Simulation summary

Compound & Space group & System & Method & Isotropic ¹³C hyperfine coupling a [MHz] & Axial ¹³C hyperfine coupling b (A∥ = a + 2b) [MHz] & Net spin on the atom (in its Voronoi cell) [electrons] \\
\hline
4H-silicon carbide & P6$_3$mc & Mn$_{Si}$ defect, 4H polytype, charge -2, spin 5/2, on the hexagonal site of Si, about C3v symmetry, nucleus: C with 3 Si at 1.81 to 1.82 Å and 1 Mn at 2.07 Å, 2.07 Å from the atom with the most spin, mean of 3 alike & DD-PBE0 on HSE06 geometries & -5.76 & 1.20 & 0.053 \\